Computed values

Within vdW-DF-cx, α-stannous oxide (#129) (remark: doubtful: it includes the strain energy of another functional's geometry) is found to have a formation energy from the elements of -1.48 eV/atom. Experiment gives it a formation enthalpy of -285.8 kJ/mol (romarchite). Nb4C2PS (P-6m2) was studied in PBE, where its volume equals 13.7 Å³ per atom.